rev-vdW-DF2 gives ordered Cd0.5Mg0.5Te in #187 a DOS within ~0.2 eV of EF of 0.640 states/eV per atom.